Calculated properties

When an In atom (bonded to 5 O; 2.57 Å from the defect) at interstitial H (charge +1; as a hydroxyl; nearest metals Zn at 2.3 Å, Zn at 2.4 Å, In at 2.6 Å, In at 2.6 Å and In at 2.8 Å) in amorphous indium gallium zinc oxide with an atomic ratio of In:Ga:Zn = 3:1:2 is calculated with LAK on r2SCAN geometries (remark: such values missed their lab check, which had only other elements; a learned potential made the glass), the ¹¹⁵In NMR quadrupolar coupling parameter C_Q is -246 MHz. When an In atom (with a share of the trapped electrons; neighbours O at 2.14, 2.16 and 2.17 Å; nearest metal Ga at 2.67 Å; 3.5 Å from the defect) at interstitial H (charge -1; as a hydroxyl; nearest metals Ga at 2.4 Å, Ga at 2.5 Å, In at 2.7 Å, In at 2.7 Å and Ga at 2.7 Å) in amorphous In-Ga oxide (In:Ga = 1:1) is calculated with HSE06 on r2SCAN geometries (remark: such values missed their lab check, which had only other elements; a learned potential made the glass; metals trap two of the electrons, and in HSE06 such forms are almost never as stable as charge +1; includes a lasting rearrangement of the glass), the ¹¹⁵In NMR quadrupolar coupling parameter C_Q is -440 MHz and the quadrupole asymmetry parameter η is 0.49. We ran PW6B95-D3(BJ)//ωB97X-D3(BJ) on the pre-reactive complex for the protonolysis reaction NbI₅ + HCOOH → Nb(HCOO)I₄ + HI in the gas phase (singlet state) (remark: not checked against measurements) and found that its H(298 K) − ΣH(free reactants, 298 K) is -62.5 kJ/mol. We ran LAK + Boltzmann transport with a constant relaxation time on KGa [Pnma, #62] (relaxed using the r2SCAN functional, b the shortest axis and a the longest) (remark: the same calculation in r2SCAN missed its lab check on Hall coefficients for a constant mean free path; the mean Hall coefficient's sign depends on the scattering that is assumed; may not be converged; so anisotropic that a polycrystal's value can lie far from the mean; numerically unsure, as it hardly conducts in one direction) and found that its ordinary Hall effect (OHE) coefficient in a weak a-axis magnetic field at 295 K (negative for electrons) is 36.7 ×10⁻¹⁰ m³/C, its low-field Hall coefficient R0 for H ∥ b at T = 295 K is -33.0 ×10⁻¹⁰ m³/C, its ordinary Hall coefficient R0 in the low-field limit (T = 295 K, H ∥ c, negative for electrons) is 29.6 ×10⁻¹⁰ m³/C and its orientation-averaged normal Hall coefficient at 295 K (low field, negative for n-type conduction) is 11.1 ×10⁻¹⁰ m³/C.